We ran GGA-PBEsol on W2C in No. 60 and found that its atomic volume is 12.3 Å³/atom. We ran r2SCAN meta-GGA on RuIr5 in No. 12 (ε_[001] = -3.6%, uniaxial) and found that its atomic volume is 13.8 Å³/atom. We ran GGA-PBEsol on Be2Ta3 in No. 127 and found that its unit-cell edge length a is 6.455 Å, its unit-cell edge length c is 3.311 Å, its theoretical density is 13.50 g/cm³ and its average nearest-neighbor distance is 2.357 Å. Experimentally, it has a = 6.5, c = 3.32 Å (U3Si2 type) and a density of 13.27 g/cm³ (X-ray density). When BiPSeTe2 in No. 160 is calculated with PET-OMat-S+D3(BJ) (machine-learned potential), the stiffness matrix element C44 is 26.04 GPa. When Bi2ScAlO6 in No. 146 is calculated with GGA-PBEsol, the E_f is -2.33 eV per atom. We ran r2SCAN meta-GGA on CrMoO6 in Cmmm and found that its atomic volume is 13.7 Å³/atom. When rock-salt HfC is calculated with LAK, the atomic volume is 12.7 Å³/atom. When TaNbP2 in Pmm2 (-3% biaxial strain in the (001) plane) is calculated with GGA-PBEsol, the E_strain is 36.71 meV atom⁻¹ and the mean in-plane normal stress in the tension-positive convention is -12.67 GPa. When SrPb in No. 63 (ε_[100] = +2%, uniaxial) is calculated with GGA-PBEsol, the theoretical band-gap energy is 0.00 eV. When loellingite FeAs2 is calculated with B3LYP, the theoretical band-gap energy is 1.70 eV. When it is measured, the band gap is 0.2 eV (marcasite). When AlB2N3 in Cm (at 4 GPa) is calculated with HSE06@PBE, the theoretical lowest direct band-gap energy E_dir is 4.361 eV. We ran GGA-PBE on CSi2 in No. 156 and found that its atomic volume is 12.6 Å³/atom.